Simulation summary

| crystal | space group | method | G-modulus [GPa] | E-modulus [GPa] |
|---|---|---|---|---|
| Ir3Si4 | Pnma, No. 62 | DFT (r2SCAN) | 52 | 144 |
| BaO6Pb2Sr | Pmn21, No. 31 | DFT (r2SCAN) | 55 | 144 |
| La7RhTi7NbSb8O48 | P3 | DFT (r2SCAN) | 33 | 90 |
| In2KLa4N3 | R-3m, No. 166 | DFT (PBEsol) | 24 | 62 |
| MgSe5SrZn3 | P213, No. 198 | r2SCAN+rVV10 | 22 | 58 |
| CdGeIn2P4 | Pmn21, No. 31 | r2SCAN+rVV10 | 36 | 92 |
| Hf2NaS6Sc | P-31m, No. 162 | DFT (r2SCAN) | 20 | 49 |
| O12Sc2Si3Sr3 | Ia-3d, No. 230 | DFT (r2SCAN) | 79 | 200 |
| CoFeHfScSi2 | Pmn21, No. 31 | DFT (r2SCAN) | 92 | 227 |
| Ir2KO12Sr3Ta2 | Pn-3, No. 201 | DFT (r2SCAN) | 90 | 233 |
| GaSc3Si2TeZr | Cmcm, No. 63 | r2SCAN+rVV10 | 55 | 133 |
| Li3Mg2O6Ta | C2/m, No. 12 | DFT (r2SCAN) | 77 | 188 |
| PdSiZr | Pnma, No. 62 | DFT (r2SCAN) | 98 | 247 |
| B3INa4O12Si3 | P-43n, No. 218 | r2SCAN+rVV10 | 52 | 133 |
| Pr2SeS2 | I-42d | r2SCAN+rVV10 | 39 | 100 |
| N8Si5Ti | P-6, No. 174 | DFT (r2SCAN) | 111 | 285 |
| Ac2BeO4 | P21/c, No. 14 | DFT (r2SCAN) | 56 | 145 |
| Sr6Mg2As2Te5 | R-3m | r2SCAN+rVV10 | 27 | 67 |
| Hf2Hg | P63/mmc | DFT (r2SCAN) | 19 | 53 |
| BaSb2Te4Y5 | P4/mmm, No. 123 | DFT (r2SCAN) | 32 | 80 |
| ZrSn3O8 | P-421m | DFT (r2SCAN) | 97 | 252 |
| Lu3NiRh2 | P4/mmm, No. 123 | DFT (r2SCAN) | 49 | 130 |
| GaMg2NaTe4 | I-4, No. 82 | r2SCAN+rVV10 | 10 | 27 |
| Ca2MgPd13Si2 | P4/mmm | DFT (r2SCAN) | 47 | 125 |
| CsF12H12N3Sn4 | P1, No. 1 | DFT (r2SCAN) | 5 | 14 |
| Hf2N7Sc6 | P-3m1, No. 164 | DFT (PBEsol) | 145 | 351 |
| CrGeTe3 | R-3, No. 148 | r2SCAN+rVV10 | 19 | 47 |
| LaO4Sr | Cm, No. 8 | DFT (r2SCAN) | 27 | 71 |
| YScMg14 | Amm2 | DFT (r2SCAN) | 22 | 57 |
| La2GeS | R-3m | r2SCAN+rVV10 | 37 | 93 |
| Ba7(BO3)3(PO4)Te | P63mc | DFT (r2SCAN) | 28 | 70 |
| Bi4CsSn3Ti9 | P-6m2, No. 187 | r2SCAN+rVV10 | 18 | 46 |